compound, space group, system, theory, remark, result
NbMo3Se8, P-6m2, -, PBE+D3(BJ), -, density of states within about 0.4 eV of the Fermi energy 0.218 states/eV per atom
Fe3Co4Ni5, P2/m, "[001], [010] shear strain component = +1.5%", DFT-PBEsol, -, density of states within about 0.4 eV of the Fermi energy 0.906 states/eV per atom; degree of spin polarisation around EF -41.82 %; largest local magnetic moment (spin contribution) 2.651 Bohr magnetons; strain energy per atom 1.302 meV per atom; shear stress σs 2.639 GPa
Ta5TiC6, C2/m, (001) in-plane biaxial strain of -1.5%, DFT (r2SCAN), -, density of states within about 0.4 eV of the Fermi energy 0.298 states/eV per atom; strain energy per atom 10.57 meV per atom; mean in-plane stress (negative in compression) -10.33 GPa
PbSiCSn, P3m1, at 8 GPa, DFT (LDA), -, density of states within about 0.4 eV of the Fermi energy 0.333 states/eV per atom
NbWMo2S8, Pmm2, -3% uniaxial strain along [010], DFT (r2SCAN), -, density of states within about 0.4 eV of the Fermi energy 0.225 states/eV per atom
HfSi, Cmcm, -, DFT-PBE, -, density of states within about 0.4 eV of the Fermi energy 0.497 states/eV per atom; relative total energy (Cmmm phase taken as zero) 2.26 meV per atom
Cu2PBr, P-6m2, -, optB88-vdW, -, density of states within about 0.4 eV of the Fermi energy 0.371 states/eV per atom
HfNbIr2O8, C2/m, -, LDA (VWN), -, density of states within about 0.4 eV of the Fermi energy 0.318 states/eV per atom
PbSiGe2, P1, "P1 chemical order, 58% hetero-pairs", revTPSS, -, density of states within about 0.4 eV of the Fermi energy 0.127 states/eV per atom
cubic ScB12, -, (110) in-plane biaxial strain of -0.75%, LAK, doubtful, density of states within about 0.4 eV of the Fermi energy 0.075 states/eV per atom
TiV2NbO8, Pm, -, DFT (r2SCAN), -, density of states within about 0.4 eV of the Fermi energy 0.228 states/eV per atom; degree of spin polarisation around EF 69.08 %; largest local magnetic moment (spin contribution) 1.390 Bohr magnetons
ordered W0.5Mo0.5Te2, Pm, -, rev-vdW-DF2, -, density of states within about 0.4 eV of the Fermi energy 0.308 states/eV per atom
Nb2Ti3W3N8, P3m1, "+3% biaxial strain in the (0001) plane, other dimensions held", DFT (r2SCAN), -, density of states within about 0.4 eV of the Fermi energy 0.348 states/eV per atom; strain energy per atom 42.38 meV per atom; mean in-plane stress (negative in compression) 21.08 GPa
PbSi5C3Ge3, P3m1, -, rev-vdW-DF2, -, density of states within about 0.4 eV of the Fermi energy 0.270 states/eV per atom
ZrTa2C3, P21/m, "ε_[001] = +0.5%, uniaxial", DFT (r2SCAN), -, density of states within about 0.4 eV of the Fermi energy 0.274 states/eV per atom; strain energy per atom 0.433 meV per atom; axial stress under uniaxial loading (tensile positive) 2.316 GPa
HfMo2ReS8, P3m1, -, PBE+D3(BJ), -, density of states within about 0.4 eV of the Fermi energy 0.267 states/eV per atom; degree of spin polarisation around EF 13.14 %; largest local magnetic moment (spin contribution) 0.375 Bohr magnetons